PBEsol on HSE06 geometries run on GaN, Sr substitutional on Ga, charge 0, spin 1/2, about Cs symmetry, nucleus: Ga with 4 N at 1.94 to 2.00 Å, 4.94 Å from the atom with the most spin (remark: the isotropic part lacks core polarization) finished: isotropic hyperfine parameter a(⁶⁹Ga) = -6.12 MHz, dipolar hyperfine coupling T(⁶⁹Ga) (A∥ = A_iso + 2T) = -0.15 MHz